Calculated properties

| compound | space group | system | theory | result |
|---|---|---|---|---|
| wurtzite AlN | P63mc | Be on Al's site next to Ti on Al's site, charge -1, spin 1/2, about Cs symmetry, nucleus: Al with 4 N at 1.85 to 1.92 Å, 3.07 Å from the atom with the most spin, mean of 2 alike | HSE06 hybrid DFT | quadrupole coupling eQVzz/h of ²⁷Al 3.78 MHz; field-gradient asymmetry η 0.38; net spin on the atom (in its Voronoi cell) 0.003 electrons; net p spin on the atom (in its PAW sphere) 0.001 electrons |
| α-Al2O3 | R-3c | Nb on Al's site, charge -1, spin 3/2, about C3 symmetry, nucleus: Al with 6 O at 1.87 to 1.98 Å, 2.68 Å from the atom with the most spin | HSE06 hybrid DFT | quadrupole coupling eQVzz/h of ²⁷Al 1.90 MHz; field-gradient asymmetry η 0.00; net spin on the atom (in its Voronoi cell) 0.016 electrons; net s spin on the atom (in its PAW sphere) -0.001 electrons; net p spin on the atom (in its PAW sphere) 0.001 electrons; net d spin on the atom (in its PAW sphere) 0.004 electrons |